According to MGGAC, a lead dopant on a tin site in La5Ir2Sn in Fmmm (1 in every 4 substituted) has an average DOS within approximately ±0.4 eV of the Fermi level of 0.943 states/eV per atom.
At the r2SCAN level, Zr substituting for Fe (4-fold site) in Fe3O4 in Fd-3m (16.7% Zr) shows an average DOS within approximately ±0.4 eV of the Fermi level of 0.515 states/eV per atom, a spin polarisation in the vicinity of the Fermi level of -100 %, a net spin magnetization integrated over the cell of 22 μB and a largest single-site spin moment (m_max) of 3.805 μB.
According to HSEsol, a 2D sheet of MoReS4 in Pm (2 ML) has a calculated E_g (direct) of 1.171 eV and a harmonic mean of the directional hole effective masses of 0.835 m_e.
According to PBEsol+DMFT, a platinum dopant on a nickel site (site 1 of 3) in Mg3Ni5O8 in R-3m (1 in every 10 substituted) (remark: not the ground state) has a maximum PM-phase persistent d-shell moment of 1.904 μB and a highest instantaneous on-site magnetic moment of the d electrons of 1.929 μB.